TASK predicts that Mg2SnGeN4 (Pc) has a calculated bandgap energy of 3.07 eV.
HSE06 gives Rb4KH5 (R-3m) (on the lattice of Cs4KH5) a calculated bandgap energy of 3.92 eV.
HSE06 gives Ta3WN4 (P-6m2) a calculated bandgap energy of 0.00 eV.
HSE06 predicts that NaGeO6I (P312) (-2% biaxial strain in the (0001) plane) has a calculated bandgap energy of 5.10 eV.